DFT results

* LaMg4Pd2 in Cmmm: DFT-r2SCAN L* value 86, CIE a* 1, colour coordinate b* 14, CIELAB chroma C* 14
* Ni5Pt7 in Pmmm: DFT-r2SCAN calculated E_gap 0.00 eV
* Zr6InSb2 in P-62m: DFT-r2SCAN optical dielectric constant (real part, 633 nm) -5.5, dielectric loss factor ε″ at 633 nm wavelength 20
* ordered Sr0.25Ca0.75Sn3 in P4/mmm: DFT-r2SCAN ρ × λ (worst axis) 22.4 ×10⁻¹⁶ Ω m²